First-principles data

Calculations on a neutral sodium antisite on the lanthanum site (site 1 of 2) in NaLa<sub>2</sub>NbO<sub>6</sub> [R3] (cell size N<sub>atoms</sub> = 30) with DD-r²SCANH (remark: doubtful) yield a calculated widest DOS gap near the Fermi level E<sub>F</sub> of 3.470 eV.
Calculations on iron on the nickel site (site 2 of 2) in Sc<sub>4</sub>CoNi<sub>3</sub> [P4/mmm] (1 in every 12 substituted) with MS-B86bl (remark: doubtful: it includes the strain energy of another functional's geometry) yield an energy of substitution of 0.8 eV.
Calculations on the (100) surface of LaNiAgSi2 [P4/nmm] (4.2 Å film) with WC (remark: doubtful: it includes the strain energy of another functional's geometry) yield a surface energy γ of 1.6 J/m2.
Calculations on the (001) surface plane of Zr<sub>2</sub>Ni<sub>7</sub> [C2/m] (17.9 Å thick layer) with r2SCAN yield an E<sub>vac</sub> − E<sub>F</sub> of 4.9 eV.